Task: estimate the DFT (PBEsol) result for Lu-doped wurtzite AlN with Lu on 33.3% of cation sites ((0001)-oriented film at +3% biaxial strain, single Al32Lu16N48 special quasirandom structure) (remark: the same calculation in r2SCAN+rVV10 missed its lab check).
Answer: εxx^∞ (x ⊥ c) 5.53 and high-frequency dielectric constant parallel to the c axis 5.84